| Formula | Symmetry | Case | Method | Computed band gap Eg [eV] |
|---|---|---|---|---|
| B₄N₃P | #6 | - | DFT-PBEsol | 0.70 |
| Pd₅AgSe | #123 | - | HISS | 0.00 |
| LaCu4In2 | I4/mmm | on the lattice of LaPd4In2 | vdW-DF2 | 0.00 |
| CaAuP | #38 | - | DFT-r2SCAN | 0.00 |